1. TiO2 (anatase, 16 f.u.) with Ti partially replaced by 1 Y and 1 Sb, most favorable arrangement found, C2 symmetry, no external stress: r2SCAN+rVV10 (remark: not checked against measurements) length of the shortest cell axis 3.809 Å, intermediate unit-cell dimension 3.809 Å, max(a, b, c) 9.722 Å, V_cell/Z 35.26 Å^3, largest deviation of an atom from its ideal position 0.25 Å
2. α-PbO2-type TiO2 with 1 Sr for Ti and 2 Ta for Ti in 16 formula units, lowest arrangement found, stress-free, space group P1: r2SCAN+rVV10 (remark: not checked against measurements; the α-PbO2-type cell is partly reconstructed; the α-PbO2-type cell's phonons weren't tested) length of the shortest cell axis 4.617 Å, intermediate unit-cell dimension 4.971 Å, max(a, b, c) 5.533 Å, V_cell/Z 31.73 Å^3, largest deviation of an atom from its ideal position 0.78 Å
3. TiO2 (anatase, 16 f.u.) with Ti partially replaced by 1 Al and 1 V, lowest in energy of the configurations tested, no applied stress, space group Pm: r2SCAN+rVV10 (remark: not checked against measurements) length of the shortest cell axis 3.760 Å, intermediate unit-cell dimension 3.765 Å, max(a, b, c) 9.477 Å, V_cell/Z 33.54 Å^3, largest deviation of an atom from its ideal position 0.15 Å
4. Ti-site co-substituted α-PbO2-type TiO2 (3 P + 1 Li, 16-f.u. cell), most favorable arrangement found, P1 symmetry, no external stress: r2SCAN+rVV10 (remark: not checked against measurements; the α-PbO2-type cell is partly reconstructed; the α-PbO2-type cell's phonons weren't tested) length of the shortest cell axis 4.560 Å, intermediate unit-cell dimension 4.756 Å, max(a, b, c) 5.695 Å, V_cell/Z 30.77 Å^3, largest deviation of an atom from its ideal position 0.72 Å